Simulation summary

According to r2SCAN, glassy SnGeS (atomic ratio Sn:Ge:S = 14:32:54) (remark: a learned potential made the glass) has a zero-frequency dielectric constant of 21.8.

At the r2SCAN level, glassy Si–Ta–Sr–O (17 at.% Si, 11.8 at.% Ta, 3.9 at.% Sr and 67.3 at.% O) (remark: a learned potential made the glass) shows a formation energy per atom of -2.981 eV atom⁻¹.

According to r2SCAN, amorphous Hf86Ti9Ta5 oxide (remark: a learned potential made the glass) has a zero-frequency dielectric constant of 19.6.

According to r2SCAN with HSE06's shift, amorphous Zn39Sn28Hf25In8 oxide (remark: a learned potential made the glass) has a real part of the refractive index at 633 nm of 2.032.

At the r2SCAN with HSE06's shift level, glassy GeSbSe (atomic ratio Ge:Sb:Se = 30:16:54) (remark: a learned potential made the glass; this method failed a lab check: Tauc gap, between like materials) shows a calculated optical band gap (Tauc) of 1.11 eV.

According to r2SCAN+rVV10, glassy Sn–Al–In–Ga–O (16.5 at.% Sn, 9.5 at.% Al, 6.6 at.% In, 4 at.% Ga and 63.3 at.% O) (remark: a learned potential made the glass) has a ρ of 5.842 g/cm3, an elastic modulus (E) of 131 GPa, an average cation coordination number of 5.43, a mean bond length of 2.009 angstrom and a formation energy per atom of -2.14 eV atom⁻¹.

According to r2SCAN, amorphous Si86B7Zn7 oxide (remark: a learned potential made the glass) has a zero-frequency dielectric constant of 4.39.

According to r2SCAN, glassy SiN:H (49 at.% Si, 11 at.% N and 40 at.% H, ρ = 1.806 g/cm³) (remark: a learned potential made the glass) has a zero-frequency dielectric constant of 7.89.

At the r2SCAN with HSE06's shift level, amorphous Si59Al25K16 oxide (remark: a learned potential made the glass) shows a calculated optical band gap (Tauc) of 6.51 eV and a real part of the refractive index at 633 nm of 1.498.

At the r2SCAN with HSE06's shift level, amorphous Nb39W5Te56 oxide (remark: a learned potential made the glass) shows a calculated optical band gap (Tauc) of 3.61 eV and a real part of the refractive index at 633 nm of 2.166.

According to r2SCAN with HSE06's shift, amorphous N54Si46 at 2.994 g/cm³ (remark: a learned potential made the glass; this method failed a lab check: refractive index) has a real part of the refractive index at 633 nm of 2.318.

According to r2SCAN, non-crystalline FeZrB (atomic ratio Fe:Zr:B = 59:18:23) (remark: a learned potential made the glass) has a ρ of 7.046 g/cm3, an average number of nearest neighbors per atom of 11.8, a mean bond length of 2.576 angstrom and a formation energy per atom of -0.0703 eV atom⁻¹.

According to r2SCAN+rVV10, glassy Sc–Ta–O (16.7 at.% Sc, 16.7 at.% Ta and 66.7 at.% O) (remark: a learned potential made the glass) has a ρ of 6.590 g/cm3, an elastic modulus (E) of 125 GPa, an average cation coordination number of 6.09, a mean bond length of 2.054 angstrom and a formation energy per atom of -3.39 eV atom⁻¹.

According to r2SCAN, glassy Si–O–N (38.1 at.% Si, 33.4 at.% O and 28.5 at.% N) (remark: a learned potential made the glass) has a zero-frequency dielectric constant of 5.50.

According to r2SCAN+rVV10, glassy Zr–Hf–Al–Si–O–N (22.5 at.% Zr, 5.6 at.% Hf, 4.2 at.% Al, 2.8 at.% Si, 57.6 at.% O and 7.1 at.% N) (remark: a learned potential made the glass) has a ρ of 5.875 g/cm3, an elastic modulus (E) of 139 GPa, an average cation coordination number of 6.04, a mean bond length of 2.085 angstrom and a formation energy per atom of -3.32 eV atom⁻¹.

According to r2SCAN with HSE06's shift, glassy Al–Si–Ca–O (21.6 at.% Al, 13.6 at.% Si, 2.6 at.% Ca and 62.2 at.% O) (remark: a learned potential made the glass) has a calculated optical band gap (Tauc) of 6.21 eV and a real part of the refractive index at 633 nm of 1.576.